First-principles data

Within DFT-PBEsol, V5Si (space group Cmmm, #65) is found to have a heat of formation of -0.27 eV/atom.
Within DFT (r2SCAN), the point defect Va_In⁰ in Zr8In2C3N3 (space group P-3m1, #164) (48-atom cell) is found to have a mean outward displacement of first-shell atoms from the defect site of -0.010 angstrom and a max. displacement of host atoms of 0.062 angstrom.
ordered Ba0.5Sr0.5ZnSn (space group P-3m1, #164) was studied in hybrid DFT (HSE06) (remark: doubtful: it includes the strain energy of another functional's geometry), where its heat of formation equals -0.59 eV/atom.
Within DFT-PBEsol, the (001) facet of EuI2 (europous iodide) (space group Pnma, #62) (8.2 Å film) is found to have an average nearest-neighbor distance of 3.100 angstrom, a height difference between the highest and lowest nuclei in the film of 6.800 angstrom and a minimum interatomic distance of 3.037 angstrom.
Fe4Pd3Ni (space group C2/m, #12) was studied in hybrid DFT (HSE06), where its net magnetization equals 1.83 Bohr magnetons per atom.
The point defect Va_Ge⁰ in La2InGe (space group Amm2, #38) (28-atom cell, from the pure elements) was studied in DFT (r2SCAN), where its ΔEf equals 2.87 eV.
Within hybrid DFT (HSE06), the point defect Te_P in Y6SbP2S3 (space group C2/m, #12) (25% Te) is found to have a density of states N(E) averaged over approximately EF ± 0.4 eV of 0.289 states/eV per atom.
Within DFT (r2SCAN), Pb4MgSe3S2 (space group P1, #1) is found to have a heat of formation of -0.82 eV/atom.
Within DFT (LDA), Cr2As (space group P4/nmm, #129) (remark: doubtful) is found to have a net magnetization of 0.21 Bohr magnetons per atom.
Within hybrid DFT (HSE06), Mo3Cr (space group P4/mmm) is found to have a density of states N(E) averaged over approximately EF ± 0.4 eV of 0.440 states/eV per atom.
Within PET-OMat-S+D3(BJ) (machine-learned potential), Cu2NbVO6 (space group R3, #146) is found to have a V/N of 10.7 Å³ per atom.
The point defect Nb_Si in orthorhombic magnesium silicon nitride (1 in 8) was studied in DFT-PBEsol, where its total spin moment ms of the cell equals 1 μB.
The point defect Pb_In in a sheet of InSbSe3 (14.3% Pb) was studied in DFT (LDA) (remark: doubtful), where its total spin moment ms of the cell equals 0.000 μB and its maximum site-projected spin moment equals 0.000 μB.
Within r2SCAN+SOC, the LaPdZnGe2 (100) surface (space group I-4m2, #119) (6.3 Å film) (remark: doubtful: the cell's symmetry or starting geometry may have kept it from a lower structure) is found to have an E_surf of 1.31 J/m^2.
The point defect Ni_Cd in CdP2 (cadmium diphosphide) (space group Pna2_1, #33) (1 in 8) was studied in DFT (LDA) (remark: doubtful: it includes the strain energy of another functional's geometry), where its energy of substitution equals 0.54 eV.
the CuAlSTe (010) surface (space group Cc, #9) (15.9 Å film) was studied in N12, where its E_vac − E_VBM equals 4.99 eV.